Simulation summary

Crystal	Case	Theory	Remark	Calculated mean energy of the Sb s level in the gap above the valence band edge [eV]	Calculated lower edge of the Sb s gap level relative to the VBM [eV]	Calculated Sb s in-gap band maximum above the valence-band maximum [eV]	Fractional occupation of the Sb s level in the band gap [%]	Share on Sb of the Sb s level in the gap [%]
Zn$_2$SnO$_4$ (P$_{4122}$) with Sb replacing 12.5% of the Zn atoms, i.e. 3.1×10²¹ Sb atoms per cm³	r2SCAN cell dimensions of the dopant-free crystal, periodic neutral dopants on 4-coordinate sites with O ligands, local point group 2, spin-orbit effects excluded	r2SCAN meta-GGA	not checked against measurements; its carriers are neither clearly free nor bound	1.14	0.37	1.53	100	29